Computed values

crystal	space group	system	theory	remark	result
rhombohedral C3NS3Sc8	R-3m	In_Sc center (6-fold site), substituted fraction x = 1/16	PBEsol	-	substitution energy 3.98 eV
hexagonal Au2Ga2HfLa	P-6m2	-	PBEsol	-	density of states within about 0.2 eV of the Fermi energy 0.670 states/eV per atom; shear modulus (VRH average) 52.50 GPa; E_VRH 135.6 GPa; C11 213.3 GPa; C12 93.03 GPa; C13 70.44 GPa
monoclinic Au4SbSn2	P2_1/m	Ag_Au center (7-fold site), substituted fraction x = 1/16	r2SCAN+SOC	doubtful: it includes the strain energy of another functional's geometry	substitution energy 0.41 eV
tetragonal Ca4PbTe5	I4/mmm	(100) surface, 6.7 Å thin film	LDA	-	WF 4.02 eV